- As2Se3 (space group C2/m), gold interstitial defect: r2SCAN+rVV10 with HSE06 band edges (remark: a lower state may be missing; spin-orbit coupling matters here, and is left out; less sure for a partly filled d or f shell; this method missed its lab check) transition level ε(+/-) measured from the VBM 0.61 eV, transition level ε(+/-) measured down from the CBM 0.45 eV
- N on O's site in amorphous Ga-Zn oxide (Ga:Zn = 2:1), at an O site originally bonded to Ga at 1.82 Å, Ga at 1.95 Å, Zn at 1.98 Å: hybrid DFT (HSE06) (remark: a learned potential made the glass; not checked against measurements, and a related check on crystals missed; one site in one model) transition level ε(+/-) measured from the VBM 2.29 eV
- cubic Y2O3 (space group Ia-3), hafnium-silicon pair (Hf_{Y}–Si_{Y}), most stable configuration of each charge state: hybrid DFT (HSE06) (remark: the pair may not be bound; its two charges lie on unlike sites or axes; not checked against measurements) transition level ε(2+/0) measured from the VBM 4.36 eV, rate of change with pressure of ET − EV for the (+2/0) level 29 meV/GPa, rate of change with pressure of EC − ET for the (+2/0) level 0 meV/GPa
- Mg3CdTe4 (space group P-43m), P on Mg's site, an ordered alloy: DD-RSH-CAM (remark: spin-orbit coupling matters here, and is left out) transition level ε(-/2-) measured from the VBM 2.82 eV, transition level ε(-/2-) measured down from the CBM 0.54 eV
- zinc-blende GaAs (space group F-43m), Pd on Ga's site, net spin 3 μB at charge 0 and 2 μB at charge -1: HISS (remark: the spin is unsure; this method missed its lab check) transition level ε(0/-) measured from the VBM 0.64 eV, transition level ε(0/-) measured down from the CBM 1.08 eV
- GaP, hafnium at the gallium position, most stable configuration of each charge state: DFT (r2SCAN) (remark: not checked against measurements) transition level ε(+/0) measured from the VBM 1.26 eV, rate of change with pressure of ET − EV for the (+1/0) level -9 meV/GPa, rate of change with pressure of EC − ET for the (+1/0) level -10 meV/GPa
- HfSiO4 (space group I41/amd), Cu on Hf's site: r2SCAN with HSE06 band edges (remark: less sure for a partly filled d or f shell; an unsure finite-size correction; the host's gap may be too narrow; this method missed its lab check) transition level ε(2-/3-) measured from the VBM 5.10 eV, transition level ε(2-/3-) measured down from the CBM 2.14 eV
- densified a-SiO2 with one extra Rh atom, ensemble mean over amorphous models, lowest-energy site in each: DD-PBE0 on r2SCAN geometries (remark: not checked against measurements; the glass is a bond-switching model) transition level ε(3+/2+) measured from the VBM 0.96 eV, transition level ε(2+/+) measured from the VBM 3.27 eV, transition level ε(+/0) measured from the VBM 6.56 eV, transition level ε(0/-) measured from the VBM 7.51 eV
- InAl3As4 (space group P-43m), cobalt interstitial defect, ordered phase of the alloy: hybrid DFT (HSE06) (remark: a lower state may be missing; less sure for a partly filled d or f shell; a charge may not be stable; this method missed its lab check) transition level ε(2+/+) measured from the VBM 0.14 eV, transition level ε(2+/+) measured down from the CBM 2.01 eV
- Ge4Se3S (space group P-1), platinum at the germanium position, ordered alloy, Wyckoff 2i, site coordination 1 S + 2 Se, d_avg = 2.53 Å: DD-RSH-CAM (remark: spin-orbit coupling matters here, and is left out; less sure for a partly filled d or f shell; a charge may not be stable) transition level ε(+/0) measured from the VBM 0.10 eV, transition level ε(+/0) measured down from the CBM 1.31 eV, transition level ε(0/-) measured from the VBM 0.77 eV, transition level ε(0/-) measured down from the CBM 0.64 eV, transition level ε(-/2-) measured from the VBM 0.82 eV, transition level ε(-/2-) measured down from the CBM 0.60 eV
- cubic BAs, vacant arsenic site, net magnetization 0 μB (q = +1), 1 μB (q = 0): HISS (remark: the same atoms are lower as another defect; this method missed its lab check) transition level ε(+/0) measured from the VBM 0.94 eV, transition level ε(+/0) measured down from the CBM 1.21 eV
- monoclinic HfO2, nitrogen-sulfur pair (N_{O}–S_{O}), most stable configuration of each charge state: DD-r2SCAN (remark: its two charges lie on unlike sites or axes; not checked against measurements) transition level ε(+/-) measured from the VBM 3.34 eV, rate of change with pressure of ET − EV for the (+1/-1) level 0 meV/GPa, rate of change with pressure of EC − ET for the (+1/-1) level 8 meV/GPa
- In3AlAs4 (space group P-43m), Ir on In's site, an ordered alloy: r2SCAN+rVV10 with HSE06 band edges (remark: spin-orbit coupling matters here, and is left out; less sure for a partly filled d or f shell) transition level ε(+/0) measured from the VBM 0.54 eV, transition level ε(+/0) measured down from the CBM 0.49 eV
- P_S in free-standing monolayer 2H-WS2 under 2% biaxial tensile strain: hybrid DFT (HSE06) (remark: depends on the cell's size; such values missed their lab check) transition level ε(+/0) measured from the VBM -0.28 eV, transition level ε(+/0) measured down from the CBM 2.16 eV, (+1/0) transition level referenced to vacuum -6.31 eV
- YAl3N4 (space group Cm), Rh on Y's site, an ordered alloy: hybrid DFT (HSE06) (remark: less sure for a partly filled d or f shell; the host's gap may be too narrow) transition level ε(-/2-) measured from the VBM 3.39 eV, transition level ε(-/2-) measured down from the CBM 0.34 eV
- interstitial Ag in amorphous Ta2O5, ensemble mean over amorphous models, lowest-energy site in each: r2SCAN+rVV10 on r2SCAN geometries (remark: not checked against measurements; a learned potential made the glass) transition level ε(2+/+) measured from the VBM 0.58 eV